Calculated properties

[DFT-r2SCAN] Al1 O6 Y3 (space group Cmc2_1): mass density = 4.96 g cm⁻³, signed distance to the hull of all other phases (positive above) = 15 meV/atom, cohesive energy = 7.04 eV/atom
[PET-MAD, on a structure that it relaxed and DFT didn't] Nb1 P1 Rh1(210) surface (space group Pnma): ΔE_ads of H* (MLFF energy, MLFF-optimised geometry) = -0.58 eV, E_ads(CO) from MLIP relaxation = -1.63 eV, difference in adsorption energies (H minus CO) from geometry optimisation with a machine-learned force field = 1.06 eV
[VASP (PBE, rigid bands)] 2.5% compressively strained CN/Si1Ge2/CH3 with a sheet electron concentration of 12×10¹² cm⁻²: ΔEg (Stark) = -89 meV, gate bias (VG) = -1.88 V, capacitive equivalent thickness = 1.77 nm
[DD-RSH-CAM] Cl6 Li2 Pd1 (space group P-1): computed electronic band gap from the dielectric-dependent range-separated hybrid DD-RSH-CAM = 3.79 eV
[DFT-PBE] Ir3 Th1(221) surface (space group Pm-3m): γ_surf = 1.56 J/m2
[DD-RSH-CAM with spin-orbit coupling] Cl4 Cs3 I1 Mg1 (space group I4/mcm): computed DD-RSH-CAM direct–fundamental gap difference Eg,dir − Eg = 0.00 eV
[r2SCAN+rVV10] MgInAlO4 (space group C2/m): mass density = 4.95 g cm⁻³, signed distance to the hull of all other phases (positive above) = 29 meV/atom, cohesive energy = 5.54 eV/atom
[r2SCAN+rVV10] H6 Ru1 Yb2 (space group Fm-3m): magnetization M = 0.00 μ_B/atom
[B3LYP-D3(BJ)] Ti(NMe2)4, 180 °C: ΔE_rxn on oxide = -1.09 eV
[DFT-PBE] Ca1 Pt1 Sr1 (space group F-43m): cell volume per atom = 31.2 Å³/atom
[DFT (LDA)] CsBaInTe3 (space group P21/m): cell volume per atom = 40.7 Å³/atom
[DFT-r2SCAN] ZnAl2S4 (space group P1): magnetization M = 0.00 μ_B/atom